PBE0-D3(BJ)/SMD//B3LYP-D4 with no outer waters predicts that the aqueous conversion of [Ba(C2H3O2)(H2O)7]⁺ (distorted dodecahedral, singlet, ligand bound by 1 carboxyl O) to [Ba(C2H3O2)(H2O)5]⁺ (pentagonal bipyramidal, singlet, ligand bound by 2 carboxyl O) (balanced by liquid water; ligand, in any protonation state: acetate) (remark: not checked against measurements) has a standard-state Gibbs free energy change (25 °C) of -4.4 kJ/mol.

r2SCAN-D4/SMD//B3LYP-D4 with no outer waters predicts that the aqueous conversion of [Ta(HPO4)(OH)4(H2O)]⁻ (octahedral, singlet, ligand bound by 1 phosphoryl O, protonated at phosphoryl O) to [Ta(HPO4)(OH)4]⁻ (octahedral, singlet, ligand bound by 2 phosphoryl O, protonated at phosphoryl O) (balanced by liquid water; ligand, in any protonation state: phosphate) (remark: not checked against measurements) has a standard-state Gibbs free energy change (25 °C) of 5.0 kJ/mol.

LC-ωPBE-D3(BJ)/SMD//B3LYP-D4 with no outer waters predicts that the aqueous conversion of [Zn(CH2N5)(OH)(H2O)2] (distorted tetrahedral, singlet, ligand bound by 1 ring N) to [Zn(CH2N5)(OH)(H2O)3] (trigonal bipyramidal, singlet, ligand bound by 1 ring N) (balanced by liquid water; ligand, in any protonation state: 5-aminotetrazolate) (remark: not checked against measurements) has a standard-state Gibbs free energy change (25 °C) of 10.3 kJ/mol.

r2SCAN-D4/SMD//B3LYP-D4 with no outer waters gives the aqueous conversion of [SnCl2(OH)]⁻ (trigonal pyramidal, singlet) to [SnCl2(OH)(H2O)]⁻ (seesaw, singlet) (balanced by liquid water) (remark: not checked against measurements) a standard-state Gibbs free energy change (25 °C) of 32.3 kJ/mol.

ωB97M-V/SMD//B3LYP-D4 with no outer waters gives the aqueous conversion of [Ag(NH3)(H2O)3]⁺ (roughly tetrahedral, singlet) to [Ag(NH3)(H2O)2]⁺ (T-shaped, singlet) (balanced by liquid water) (remark: not checked against measurements) a standard-state Gibbs free energy change (25 °C) of -6.7 kJ/mol.

LC-ωPBE-D3(BJ)/SMD//B3LYP-D4 with no outer waters gives the aqueous conversion of [TaF2(OH)4]⁻ (octahedral, singlet) to [TaOF2(OH)2]⁻ (square pyramidal, singlet) (balanced by liquid water) (remark: not checked against measurements) a standard-state Gibbs free energy change (25 °C) of 6.8 kJ/mol.

LC-ωPBE-D3(BJ)/SMD//B3LYP-D4 with no outer waters gives the aqueous conversion of [CaF(OH)(H2O)6] (distorted square antiprismatic, singlet) to [CaF(OH)(H2O)5] (capped trigonal prismatic, singlet) (balanced by liquid water) (remark: not checked against measurements) a standard-state Gibbs free energy change (25 °C) of -10.9 kJ/mol.

r2SCAN-D4/SMD//B3LYP-D4 with no outer waters predicts that the aqueous conversion of [In(C2O4)2(H2O)2]⁻ (distorted octahedral, singlet, ligand bound by 4 carboxyl O) to [In(C2O4)2(H2O)3]⁻ (pentagonal bipyramidal, singlet, ligand bound by 4 carboxyl O) (balanced by liquid water; ligand, in any protonation state: oxalate) (remark: not checked against measurements) has a standard-state Gibbs free energy change (25 °C) of 9.4 kJ/mol.

ωB97M-V/SMD//B3LYP-D4 with no outer waters gives the aqueous conversion of [Fe(CN)4(H2O)2]²⁻ (octahedral, singlet, ligand bound by 4 C) to [Fe(CN)4]²⁻ (tetrahedral, quintet, ligand bound by 4 C) (balanced by liquid water; ligand, in any protonation state: cyanide) (remark: not checked against measurements; a species may have a lower form) a standard-state Gibbs free energy change (25 °C) of -12.5 kJ/mol.

PBE0-D3(BJ)/SMD//B3LYP-D4 with no outer waters predicts that the aqueous conversion of [Ru(C2H7NO)2(H2O)2]³⁺ (octahedral, doublet, ligand bound by 2 alcohol OH and 2 amine N, protonated at coordinated alcohol O ×2) to [Ru(C2H6NO)(C2H8NO)(H2O)3]³⁺ (octahedral, doublet, ligand bound by 1 alcohol O, 1 alcohol OH and 1 amine N, protonated at amine N and coordinated alcohol O) (balanced by liquid water; ligand, in any protonation state: ethanolamine) (remark: not checked against measurements) has a standard-state Gibbs free energy change (25 °C) of 10.5 kJ/mol.

PBE0-D3(BJ)/SMD//B3LYP-D4 with no outer waters predicts that the aqueous conversion of C10H16N2O8 (singlet, protonated at amine N ×2 and carboxyl O ×2) to C10H16N2O8 (singlet, closed by a hydrogen bond from an acidic OH to another of its oxygens, protonated at amine N ×2 and carboxyl O ×2) (ligand, in any protonation state: ethylenediaminetetraacetate) (remark: not checked against measurements) has a standard-state Gibbs free energy change (25 °C) of -7.3 kJ/mol.

r2SCAN-D4/SMD//B3LYP-D4 with no outer waters gives the aqueous conversion of [B(HO2)(OH)3]⁻ (tetrahedral, singlet, ligand bound by 1 O, protonated at O) to [BO(HO2)(OH)]⁻ (trigonal planar, singlet, ligand bound by 1 O, protonated at O) (balanced by liquid water; ligand, in any protonation state: peroxide) (remark: not checked against measurements) a standard-state Gibbs free energy change (25 °C) of 18.1 kJ/mol.

PBE0-D3(BJ)/SMD//B3LYP-D4 with no outer waters gives the aqueous conversion of [Zr(CHO2)(OH)3(H2O)2] (distorted octahedral, singlet, ligand bound by 1 carboxyl O) to [Zr(CHO2)(OH)3(H2O)3] (pentagonal bipyramidal, singlet, ligand bound by 1 carboxyl O) (balanced by liquid water; ligand, in any protonation state: formate) (remark: not checked against measurements) a standard-state Gibbs free energy change (25 °C) of 37.1 kJ/mol.

r2SCAN-D4/SMD//B3LYP-D4 with no outer waters gives the aqueous conversion of [Hf(OH)2(H2O)6]²⁺ (dodecahedral, singlet) to [Hf(OH)2(H2O)4]²⁺ (octahedral, singlet) (balanced by liquid water) (remark: not checked against measurements) a standard-state Gibbs free energy change (25 °C) of -3.6 kJ/mol.

LC-ωPBE-D3(BJ)/SMD//B3LYP-D4 with no outer waters predicts that the aqueous conversion of [Mn(C2H4O7P2)(H2O)4]²⁻ (octahedral, sextet, ligand bound by 2 phosphoryl O, protonated at alcohol O) to [Mn(C2H4O7P2)(H2O)3]²⁻ (trigonal bipyramidal, sextet, ligand bound by 2 phosphoryl O, protonated at alcohol O) (balanced by liquid water; ligand, in any protonation state: 1-hydroxyethane-1,1-diphosphonate) (remark: not checked against measurements) has a standard-state Gibbs free energy change (25 °C) of 3.4 kJ/mol.

ωB97M-V/SMD//B3LYP-D4 with 12 explicit outer waters and a learned potential's vibrations predicts that the aqueous conversion of [TiO(C2H5NO2)(H2O)4]²⁺ (octahedral, singlet, ligand bound by 1 carboxyl O, protonated at amine N) to [Ti(C2H5NO2)(OH)2(H2O)3]²⁺ (octahedral, singlet, ligand bound by 1 carboxyl O, protonated at amine N) (balanced by liquid water; ligand, in any protonation state: glycinate) (remark: not checked against measurements; unsure by about 10 kJ/mol) has a standard-state Gibbs free energy change (25 °C) of 4.0 kJ/mol.

LC-ωPBE-D3(BJ)/SMD//B3LYP-D4 with no outer waters predicts that the aqueous-phase transformation of octahedral [GaF2(OH)(H2O)3] into trigonal bipyramidal [GaF2(OH)(H2O)2] (both singlets) (balanced by liquid water) (remark: not checked against measurements) has a standard-state Gibbs free energy change (25 °C) of -14.5 kJ/mol.

ωB97M-V/SMD//B3LYP-D4 with no outer waters predicts that the aqueous conversion of [Ti(C2H5NO2)(OH)3(H2O)2]⁺ (distorted octahedral, singlet, ligand bound by 1 carboxyl O, protonated at amine N) to [Ti(C2H4NO2)(OH)2(H2O)2]⁺ (octahedral, singlet, ligand bound by 1 amine N and 1 carboxyl O) (balanced by liquid water; ligand, in any protonation state: glycinate) (remark: not checked against measurements) has a standard-state Gibbs free energy change (25 °C) of 3.7 kJ/mol.

LC-ωPBE-D3(BJ)/SMD//B3LYP-D4 with no outer waters gives the aqueous conversion of [In(C6H5O7)(H2O)3] (octahedral, singlet, ligand bound by 1 alcohol O and 2 carboxyl O, protonated at carboxyl O) to [In(C6H6O7)(OH)(H2O)2] (octahedral, singlet, ligand bound by 1 alcohol O and 2 carboxyl O, protonated at carboxyl O ×2) (balanced by liquid water; ligand, in any protonation state: citrate) (remark: not checked against measurements) a standard-state Gibbs free energy change (25 °C) of 19.4 kJ/mol.

ωB97M-V/SMD//B3LYP-D4 with no outer waters gives the aqueous conversion of [Ru(NH2OH)(OH)(H2O)4]²⁺ (octahedral, doublet, ligand bound by 1 amine N, protonated at O on N) to [Ru(NH2OH)(OH)(H2O)4]²⁺ (octahedral, doublet, ligand bound by 1 O on N, protonated at amine N) (ligand, in any protonation state: hydroxylamine) (remark: not checked against measurements) a standard-state Gibbs free energy change (25 °C) of 5.8 kJ/mol.

r2SCAN-D4/SMD//B3LYP-D4 with no outer waters predicts that the aqueous conversion of [WO(O2)(OH)2(H2O)2] (distorted pentagonal bipyramidal, singlet, ligand bound by 2 O) to [WO(O2)(OH)2] (square pyramidal, singlet, ligand bound by 2 O) (balanced by liquid water; ligand, in any protonation state: peroxide) (remark: not checked against measurements) has a standard-state Gibbs free energy change (25 °C) of 12.5 kJ/mol.

LC-ωPBE-D3(BJ)/SMD//B3LYP-D4 with no outer waters gives [InCl3(H2O)3](aq) (distorted Oh, singlet) → [InCl3(H2O)2](aq) (TBP, singlet) (balanced by liquid water) (remark: not checked against measurements) a standard-state Gibbs free energy change (25 °C) of -2.0 kJ/mol.

r2SCAN-D4/SMD//B3LYP-D4 with no outer waters predicts that the aqueous conversion of [TiOCl2(H2O)3] (distorted octahedral, singlet) to [TiCl2(OH)2(H2O)2] (octahedral, singlet) (balanced by liquid water) (remark: not checked against measurements; a structure keeps a stray imaginary mode) has a standard-state Gibbs free energy change (25 °C) of -11.1 kJ/mol.

PBE0-D3(BJ)/SMD//B3LYP-D4 with no outer waters gives the aqueous conversion of [TiOF(OH)3]²⁻ (distorted square pyramidal, singlet) to [TiF(OH)5]²⁻ (octahedral, singlet) (balanced by liquid water) (remark: not checked against measurements) a standard-state Gibbs free energy change (25 °C) of 26.1 kJ/mol.